First-principles data

HfSiO₄ (I4₁/amd), vacant O site (Va_O), charge state 0 by r²SCAN (remark: the vacancy's electrons may be shared out unevenly) → average net Bader charge of 2 oxygen atoms at a distance of 3.0 Å from the defect centre -1.48 e, Bader partial charge q on one silicon atom lying 3.3 Å from the defect center 3.19 e, average net Bader charge of 2 oxygen atoms at a distance of 3.4 Å from the defect centre -1.48 e, Bader partial charge q on one silicon atom lying 3.9 Å from the defect center 3.18 e
amorphous In-Ga-Zn-O (In:Ga:Zn = 1:1:4), O atom (bonded to 1 Ga and 2 Zn at 1.80 to 1.96 Å), quenched sample no. 3, free of defects by r²SCAN with semicore states (remark: such values missed their lab check; a learned potential made the glass) → C_Q(¹⁷O) 5.09 MHz
amorphous In-Ga-Zn oxide (In:Ga:Zn = 3:1:2), In atom (bonded to 6 O at 2.17 to 2.28 Å), defect-free, quenched sample 7 by HSE06 on r²SCAN geometries (remark: such values missed their lab check, which had only other elements; a learned potential made the glass) → ¹¹⁵In NMR quadrupolar coupling parameter C_Q -72 MHz
clean Ru(0001) surface, trichloro(cyclopentadienyl)hafnium adsorbed on a full inhibitor layer of butanethiol (bound by BuSH → C4H9S* + ½ H2; 5.7 per nm²), cell footprint 1.57 nm², gas pressure set to 10 Pa by transition-state theory on rev-vdW-DF2//r²SCAN+rVV10 (remark: not checked against measurements; with estimated vibrations) → log₁₀ of the equilibrium fractional surface coverage of the undissociated molecule at 250 °C, reactions excluded -10.6